compound	symmetry	case	functional	remark	result
Au4AgIn	C2/m	-	SOGGA	-	N(E) within ~0.2 eV of EF 0.322 states/eV per atom
stannite-type Cu₂CdSiTe₄	-	biaxial ε∥ = +1%, (110) plane	PBEsol	-	E_strain 1.686 meV/atom; mean in-plane stress σ∥ (positive = tensile) 0.984 GPa
Mg2HgZn3Te6	P3m1	-	r2SCAN	doubtful	lattice thermal conductivity in the c direction at 300 K 1.376 W m-1 K-1
K₂S₂O₅	P2₁/m, No. 11	biaxial ε∥ = -2.25%, (001) plane	PET-MAD-S 1.6+D3(BJ) (machine-learned potential)	-	E_strain 3.656 meV/atom; mean in-plane stress σ∥ (positive = tensile) -1.494 GPa
BaSr₃Ca₄Sn₄	Pm, No. 6	-	PBEsol	-	incompressibility 31 GPa
LiAgIn₂Se₃Te	P1, No. 1	-	PBEsol	without LO-TO splitting	highest optical phonon frequency at Γ 337 1/cm
AlB2-type VB₂	P6/mmm, No. 191	-	LDA	-	N(E) within ~0.4 eV of EF 0.380 states/eV per atom
Ti6PdSb2	P-62m	-	LAK	-	heat of formation -0.37 eV per atom
BaZnO₂	Cmcm, No. 63	at 15 gigapascals	PBE0-1/3	-	theoretical electronic band gap 5.78 eV
NiPd₂Sn	P4/mmm, No. 123	-	r2SCAN	-	N(E) within ~0.4 eV of EF 0.616 states/eV per atom; Hill shear modulus 68.33 GPa; E_VRH 181.1 GPa; maximum phonon frequency at Γ (simulation cell) 240.1 1/cm; energy relative to the composition-weighted average of Pd₃Sn and Ni₃Sn in their Pm3̄m forms 44.08 meV/atom; Poisson's ratio (Voigt–Reuss–Hill average) 0.325
NaZnAs	P6₃/mmc, No. 194	-	PET-OMAD-S (machine-learned potential)	-	heat of formation -0.38 eV per atom
TaTiCrRu	P4mm, No. 99	-	PBEsol	-	heat of formation -0.34 eV per atom
Zr₂Te₃SeCl₄	Cm, No. 8	+4.5% shear, axes [100] and [010]	r2SCAN	-	E_strain 4.666 meV/atom; shearing stress 1.106 GPa
V₅Si	Cmmm, No. 65	-	PBEsol	-	N(E) within ~0.2 eV of EF 0.959 states/eV per atom; Hill shear modulus 63.10 GPa; E_VRH 171.6 GPa; Poisson's ratio (Voigt–Reuss–Hill average) 0.359; longitudinal wave speed cL in a polycrystal 6.849 km/s; S-wave velocity of the polycrystalline material 3.208 km/s
NaLiCdSiS2Se2	P1	-	r2SCAN	without LO-TO splitting	highest optical phonon frequency at Γ 516 1/cm
Pt4Si3Ge	Pm	-2% uniaxial strain along [001]	r2SCAN	-	lowest zone-centre optic mode frequency (negative when imaginary) -30.28 1/cm